Calculated properties

RbBaCl3 (P4/mbm) by BEEF-vdW => conduction-band effective mass 0.49 mₑ
fergusonite LuNbO4 (C2/c), -2% uniaxial strain along [010] by r2SCAN+SOC (remark: doubtful) => conduction-band effective mass 1.83 mₑ
Ga2AlP2As (Pmm2) by DFT-PBEsol => conduction-band effective mass 0.32 mₑ
CH2ClI (Pna21) by HSE06+D3(BJ) => conduction-band effective mass 1.27 mₑ
ZrS2 (zirconium disulfide) (P63mc) by rev-vdW-DF2 => conduction-band effective mass 0.66 mₑ
Ba3ZrTi2O9 (Amm2), at 6 GPa by r2SCAN+rVV10 => conduction-band effective mass 0.66 mₑ
BiAlB2O6 (C2), strained +2.25% in shear between [100] and [010] by DFT-PBEsol => conduction-band effective mass 0.86 mₑ
Bi2WO6 (bismuth tungstate) (Aea2), (100)-plane biaxial strain: +1% by DFT-HSE06 => conduction-band effective mass 1.19 mₑ
KNiSbBr2Cl4 (C2) by r2SCAN+rVV10 (remark: doubtful) => conduction-band effective mass 3.89 mₑ
post-perovskite CaPtO3, strained +0.75% in shear between [100] and [010] by TASK (remark: doubtful: the differences between the cells may be largely numerical noise or rounding) => conduction-band effective mass 1.18 mₑ
HfWO5 (C2/m), +1% [001] uniaxial strain, lateral dimensions fixed by AM05 (remark: doubtful) => conduction-band effective mass 1.31 mₑ
Cd2SnO4 (Fddd) by DFT-HSE06 => conduction-band effective mass 0.21 mₑ [measured: Cd2SnO4 (phase not stated): electron mass = 0.36 m_e (film, 7e+20 carriers per cm³, 298 K, degenerate n-type, sputtered, from real permittivity, optical Drude analysis)]
Y6IrO12 (R-3), +4.5% [0001] uniaxial strain, lateral dimensions fixed by DFT-PBEsol (remark: doubtful) => conduction-band effective mass 1.87 mₑ
RbHg2InTe4 (I222) by DFT-PBEsol => conduction-band effective mass 0.23 mₑ
WSe2 (tungsten diselenide) (P-6m2), at 2 GPa by AK13 => conduction-band effective mass 0.68 mₑ
stannite copper zinc germanium sulfide (I-42m) by DFT-PBEsol => conduction-band effective mass 0.10 mₑ
In2VAsO8 (I-4) by TASK (remark: doubtful) => conduction-band effective mass 3.16 mₑ
BaNb6O16 (Amm2) by DFT-HSE06 => conduction-band effective mass 0.64 mₑ
Cs2ScAlF4Cl4 (I4/mmm) by DFT-PBEsol (remark: doubtful) => conduction-band effective mass 5.28 mₑ
AgGaS2 (silver gallium sulfide) (P3m1), -1.5% [11-20] uniaxial strain by DFT (LDA) (remark: doubtful: the cells may differ in a second way, such as a distortion that only some of them made, so their differences needn't come from the stated change) => conduction-band effective mass 0.28 mₑ
NaNbO3 (Pm-3m), at 4 GPa by DFT-r2SCAN (remark: doubtful) => conduction-band effective mass 0.42 mₑ
ScGaO3 (P63/mmc) by DFT-PBEsol => conduction-band effective mass 0.27 mₑ
Rb2TeO4 (rubidium tellurate) (I4/mmm) by DFT-r2SCAN => conduction-band effective mass 0.70 mₑ
Cd2HfTiO6 (R3), +1.5% [0001] uniaxial strain by DFT-PBEsol => conduction-band effective mass 0.72 mₑ